1. Ba$_{3}$Fe$_{2}$GeO$_{9}$ (No. 164), in the unit cell of Ba$_{3}$Fe$_{2}$SnO$_{9}$: r2SCAN meta-GGA average nearest-neighbor distance 2.155 Å, average distance from the Ge site to its 6 nearest neighbors 1.971 Å
2. Hf$_{7}$N$_{4}$Ta (No. 156): AM05 near-Fermi-level density of states (DOS, window half-width ≈ 0.4 eV) 0.593 states/eV per atom
3. Ag$_{3}$CoNi$_{12}$ (No. 123): PET-OMat-S (machine-learned potential) (remark: without LO-TO splitting) maximum zone-center phonon frequency (no LO-TO splitting) 273 cm⁻¹
4. CrO$_{8}$RbSe$_{2}$ (No. 147): PET-OMat-S (machine-learned potential) lowest zone-center optical phonon frequency (negative if imaginary) 47.10 cm⁻¹